crystal; symmetry; case; theory; remark; result
monoclinic ZrO2; P21/c; C on O's site next to Y on Zr's site, in its lowest form at each charge; DD-r²SCAN; not checked against measurements; "E(+2/+3) - E_VBM 3.21 eV; pressure coefficient of ε(+3/+2) − EV -83 meV/GPa; pressure derivative of the (+3/+2) level depth below the conduction-band minimum 85 meV/GPa"
a-InGaZnO4 terminated by OH at an areal density of 6.9 nm⁻²; -; band of the O-H stretch of hydrogen-bonded OH bonded to In and Zn (one mode per cell) at the reacting site before the step O-H* + AlMe3 → O-AlMe2* + CH4, 1.2 nm² cell; r²SCAN+rVV10; "not checked against measurements; one small patch, and a learned potential made the glass"; per-cell infrared absorption intensity for light polarized normal to the surface 7.1 km/mol
cleavage of the Ge–Ge bond in the Ge cluster model Ge(GeH3)(OH)2-GeH3 by aqueous HF2⁻; -; 6 further explicit waters, etchant at 1 mol/L, associative path; LC-ωPBE-D3(BJ)/SMD//B3LYP-D4; this method missed its lab check; "ΔG(separated reactants → reactant complex) at 25 °C 16.7 kJ mol⁻¹; Gibbs activation energy ΔG‡ of TS1 measured from the separate reactants (2 H transfers with formation of the Ge-F bond, 25 °C) 60.3 kJ mol⁻¹; Gibbs free energy of the first intermediate (adduct) relative to the separated reactants at 25 °C 36.3 kJ mol⁻¹; G(TS2) − G(separated reactants) for the Ge–Ge bond-breaking step at 25 °C 137.5 kJ mol⁻¹; second-intermediate free energy referenced to the free reactants (bond broken, entering group bonded to the centre, 25 °C) 127.5 kJ mol⁻¹; ΔG(separated reactants → product complex) at 25 °C 10.6 kJ mol⁻¹"
α-cristobalite SiO2(101) with 4.9 single silanols per nm²; -; "band of the C-O stretch of O bonded to C and Hf (mixed with the Si-O stretch of O bonded to Hf and Si; the lower in wavenumber of 2 such; one mode per cell) at the reacting site after the step O-HfCl3* + iPrOH → O-HfCl2(OiPr)* + HCl (earlier: HfCl4 binds at O-H and loses Cl as HCl), 1.6 nm² cell"; rev-vdW-DF2; "not checked against measurements; the product may have lower forms"; per-cell infrared absorption intensity for light polarized normal to the surface 270 km/mol
polar orthorhombic HfO2 (space group 29) with cation-site Na at 6.25% and compensating O vacancies on 4.69% of the O sublattice; -; stress-free, one quasi-random Hf30Na2O61 cell; r2SCAN; not checked against measurements; one third of the trace of the optical dielectric tensor 4.52
amorphous In-Ga-Zn oxide (In:Ga:Zn = 4:2:3); -; "metal with a share of the trapped electrons at an O vacancy holding one H (charge -1; with two electrons trapped on metals)"; LAK on r²SCAN geometries; "such values missed their lab check; a learned potential made the glass; most sites may ionize in a larger cell; some sites include a lasting rearrangement of the glass; most sites are probably less stable than at charge +1"; "average absolute value of e²qQ/h (C_Q) for ⁷¹Ga at 5 such sites occupied by gallium 23.7 MHz; magnitude of the weakest ⁷¹Ga NMR quadrupolar coupling C_Q among 5 such Ga sites 17.1 MHz; largest absolute ⁷¹Ga NQCC (C_Q) across 5 sites where that atom is Ga 33.9 MHz; 1σ site-to-site scatter of the unsigned ⁷¹Ga quadrupole coupling C_Q (e²qQ/h) for 5 sites where the atom in question is Ga 7.5 MHz"
Hf/1H-WSe2 free-standing monolayer with a four-Se vacancy cluster made of two adjacent empty columns (one Hf atom); -; -; r²SCAN+rVV10; "not checked against measurements; leaving the opening costs more; at its deepest site the atom has taken the place of one W, which it pushed off"; through-plane migration barrier across the sheet from the deepest site 1.41 eV
one Br atom on free-standing graphene with a divacancy whose 4 rim atoms are replaced by N and O in turn; -; -; transition-state theory on r²SCAN+rVV10; "not checked against measurements; bonds of the sheet break open; the atom probably desorbs more easily than it passes; rough, by a factor of ten or more; no tunnelling"; "log₁₀(k/s⁻¹) for through-sheet barrier crossing from the landing site at 25 °C -42.5; log10 of the pre-exponential factor in s⁻¹ for permeation through the sheet starting where the guest lands, 25 °C 11.2; log₁₀(k/s⁻¹) for through-sheet barrier crossing from the landing site at 400 °C -12.5; log10 of the pre-exponential factor in s⁻¹ for permeation through the sheet starting where the guest lands, 400 °C 11.3"
CH3NCH2 adsorbed on Si-terminated Mo3Si(110) precovered with 14.8 N per nm²; -; 1.35 nm² cell; rev-vdW-DF2; "the surface itself rearranges; the layer rearranges into a lower form than its reference; the layer has a lower arrangement that the search missed; may include a further rebuilding of the surface"; "Bader net charge Q_ads -1.28 e; adsorption-induced work function change -0.42 eV; ω_max of the adsorbate (harmonic) 3000 cm-1"
SiO2 on Si0.75Ge0.25(110) strained to Si; -; "added F atom (bonded to 1 Si at 1.60 Å; 0.5 Å into the amorphous SiO2 from the interface) at a Si dangling bond (backed by three Si, a centre of the Pb family) with added F (charge 0; 0.1 Å into the Si0.75Ge0.25 from the interface) in a stack"; HSE06 ΔSCF; "atoms' shifts narrowly missed their lab check; one small model of the interface"; F 1s BE referenced to the Si0.75Ge0.25 VBM (calibrated to a single experimental peak) 684.72 eV
Ni_6/β-Si3N4(10-10), NH2 density 4.5 nm⁻², NH density 4.5 nm⁻²; -; unreacted with the surface; HSE06+D3(BJ)//r²SCAN+rVV10; "the same calculation in r2SCAN+rVV10 missed its lab check; an atom lies within the surface; the program warned about an electronic state; the flat form isn't level"; energy of the heaped or upright form relative to the flat-lying form -0.55 eV
aluminum nitride (AlN); -; N interstitial next to a N interstitial, charge +1, spin 1/2, about C1 symmetry, nucleus: Al with 5 N at 1.78 to 2.28 Å, 2.28 Å from the atom with the most spin; PBEsol on HSE06 geometries; -; "²⁷Al CQ -17.5 MHz; Voronoi spin population of the atom 0.010 electrons"